Simulation summary

| Compound | Symmetry | System | Functional | Surface energy [J/m²] |
|---|---|---|---|---|
| ordered Ga0.4Al0.6P | C2, no. 5 | (100) surface plane, thickness t = 17.3 Å | PET-OMAD-S+D3(BJ) (machine-learned potential) | 1.8 |
| Zr4AlAs | P4/mcc, no. 124 | (101) surface plane, thickness t = 4.2 Å | PBEsol | 1.8 |
| TaPd2 | Immm, no. 71 | (010) surface plane, thickness t = 7.7 Å | r2SCAN | 2.6 |
| BaRh2B2 | I4/mmm | (101) surface, 11.0 Å film | MACE-MPA-0 (machine-learned potential) | 1.2 |